According to RPBE, diffusion of Ir-site In via Ir vacancies in face-centered cubic iridium (path: the lowest for long-range travel) (remark: the same calculation in PBEsol missed its lab check) has a lowest eigenvalue of the saddle-point elastic dipole tensor relative to the orientation-averaged ground state (positive for lattice expansion) of -2.6 eV, a ΔP2 (ΔP1 ≤ ΔP2 ≤ ΔP3), principal values of the saddle-point elastic dipole minus the orientation-averaged ground-state dipole, positive = expansive of 6.0 eV and a max. principal value of the migration dipole tensor, transition state minus orientational average of the ground state (> 0 for expansion) of 19.2 eV.